DFT results

At the r2SCAN molecular dynamics level, one impact of a neutral 50 eV Ar atom on F-passivated 2×1 Si(100) surface with each dimer atom capped by a single F (incident at 75° from the normal, on a line that passes 1.24 Å from F 1.5 Å above the top and 0.74 Å from F 1.5 Å above the top, slab at 0 K, at the moment of the greatest force on the projectile) (remark: one trajectory, not a mean) shows a force on the projectile of 20.1 eV/Å, a distance from the projectile to the nearest F atom of 1.67 Å, a depth of the projectile (below the host's highest atom, negative above it) of -3.04 Å and a kinetic energy of the projectile of 42.40 eV.